formula	symmetry	system	theory	remark	result
Ba2AuCu3As4	P-4m2, #115	neutral Au_Cu center (4-fold site), relative to the pure elements, supercell of 40 atoms	HSE06	doubtful: it includes the strain energy of another functional's geometry	E_form 0.16 eV
Sn2SSe3	Cm, #8	two-dimensional (2D) nanosheet, number of layers: 2	HSE06+D3	-	computed smallest direct gap 1.689 eV
Cd3ZnSe2Te2	Pmm2, #25	neutral Te_i center, 32-atom simulation cell	HLE17	-	computed width of the largest electronic gap close to EF 1.082 eV; computed HOMO-LUMO gap 1.082 eV
Ru2Rh2Co3	R3m, #160	(11-20)-oriented surface, 6.5 Å thick	r2SCAN	doubtful	vacuum work function 4.41 eV
HfPtPdCu	I-4m2, #119	(100)-oriented surface, 7.9 Å thick	r2SCAN+SOC	-	N(E) within ~0.2 eV of EF 0.760 states/eV per atom
Sn3Ge2Se10	C2/m, #12	two-dimensional (2D) nanosheet, 1L nanosheet	HSE06+D3(BJ)	-	computed electronic band gap 0.93 eV
ScSeS	C2/m, #12	(001)-oriented surface, 15.1 Å thick	r2SCAN+SOC	-	computed electronic band gap 0.92 eV
Fe3Se4	R-3	P substituting for Se (4-fold site), 1 in 16	r2SCAN	-	N(E) within ~0.4 eV of EF 0.587 states/eV per atom; spin polarization around the Fermi energy -13.25 %; total magnetization of the cell 21.65 Bohr magnetons; maximum local spin moment 2.102 Bohr magnetons
Rb2AgAuH6	I4/mmm, #139	neutral V_Rb center, relative to the pure elements, supercell of 40 atoms	AM05	doubtful: it includes the strain energy of another functional's geometry	E_form 3.42 eV
CdHg6SeS6	Imm2, #44	-	r2SCAN	-	computed electronic band gap 0.00 eV
Ru3CoAl4	I4/mmm, #139	(100)-oriented surface, 6.2 Å thick	r2SCAN	-	surface energy 2.37 J/m^2
LiSeAsS	Cm, #8	-	HSE06	-	computed width of the largest electronic gap close to EF 0.915 eV; computed HOMO-LUMO gap 0.915 eV
Sc3Ir2Sn	P4/mmm, #123	neutral O_i center, relative to the pure elements, supercell of 24 atoms	HSE06	doubtful: it includes the strain energy of another functional's geometry	E_form -3.11 eV
Hf2CrSi2	P4/mbm, #127	Ti_Cr center, 1 of 6 replaced	N12	-	N(E) within ~0.4 eV of EF 0.553 states/eV per atom
BaGaAlTe4	P4/nbm, #125	(100)-oriented surface, 12.6 Å thick	r2SCAN	-	E_vac − E_VBM 5.63 eV
TiTaIr2	P4/mmm, #123	(110)-oriented surface, 4.1 Å thick	r2SCAN	-	N(E) within ~0.2 eV of EF 0.996 states/eV per atom